Simulation summary

| compound | case | functional | remark | log10 of the rate constant of crossing the barrier in s⁻¹ (from the adsorbed state, 100 °C) | log10 of the rate constant of crossing the barrier in s⁻¹ (from the adsorbed state, 200 °C) | log10 of the rate constant of crossing the barrier in s⁻¹ (from the adsorbed state, 300 °C) | log10 of the rate constant of crossing the barrier in s⁻¹ (from the adsorbed state, 400 °C) |
|---|---|---|---|---|---|---|---|
| (101) face of α-cristobalite (SiO2) bearing 4.9 single silanols (≡Si–OH) per square nanometre | reaction Si-O-H* + ZrCl4 → Si-O-ZrCl3* + HCl (next cycle's ligand exchange; following O-H* + SiCl4 → O-SiCl3* + HCl and then O-SiCl3* + H2O → O-SiCl2(OH)* + HCl and then O-SiCl2(OH)* + H2O → O-SiCl(OH)2* + HCl and then O-SiCl(OH)2* + H2O → O-Si(OH)3* + HCl; the grafted Si is bonded to one O of the surface), cell area 1.63 nm² | transition-state theory on rev-vdW-DF2//r2SCAN+rVV10 | r2SCAN+rVV10 missed its lab check on barriers | 4.8 | 6.5 | 7.7 | 8.5 |